First-principles data

rutile HfO$_{2}$ [P4$_{2}$/mnm] by AM05 (remark: doubtful: it includes the strain energy of another functional's geometry) -> energy of formation -3.46 eV per atom [experimental value: HfO2 (phase not stated): formation enthalpy = -271.5 kcal/mol (298 K)]
L10 NiPt by LDA -> energy of formation -0.08 eV per atom [experimental value: Pt0.5Ni0.5 (alloy, Fm-3m): formation enthalpy = -9.264 kJ/mol (298 K, solid solution, from solid Pt and Ni)]
SrGa$_{2}$H$_{2}$ [P-3m1] by optB88-vdW (remark: doubtful: it includes the strain energy of another functional's geometry) -> energy of formation -0.47 eV per atom
ordered Zr$_{0.5}$Ti$_{0.5}$N [P-6m2] by PET-OMat-S (machine-learned potential) -> energy of formation -1.66 eV per atom
ReTiMo$_{2}$Te$_{8}$ [Pmm2] by r2SCAN (remark: doubtful: it includes the strain energy of another functional's geometry) -> energy of formation -0.26 eV per atom
Ag$_{6}$InSn [P4/mmm] by LDA (remark: doubtful: it includes the strain energy of another functional's geometry) -> energy of formation -0.02 eV per atom
Au$_{3}$Ag$_{3}$Sn$_{2}$ [Pmm2] by r2SCAN (remark: doubtful: it includes the strain energy of another functional's geometry) -> energy of formation -0.02 eV per atom
WPI [P-6m2] by LDA (remark: doubtful: it includes the strain energy of another functional's geometry) -> energy of formation 0.14 eV per atom